DFT results

Task: estimate the LAK on r²SCAN geometries result for an O atom (bonded to 2 In and 2 Zn; 3.37 Å from the defect) at an O vacancy (charge +2; the missing O was bonded to 3 In and 1 Ga; nearest metals In at 1.7 Å, Ga at 2.5 Å, In at 2.5 Å, In at 2.6 Å and Zn at 3.0 Å) in InGaZnO$_4$ in a low-density amorphous state at 5.53 g/cm³ (remark: such values missed their lab check; a learned potential made the glass; includes a lasting rearrangement of the glass; the sign means little, as η is near 1).
Answer: quadrupole coupling C_Q of ¹⁷O 2.22 MHz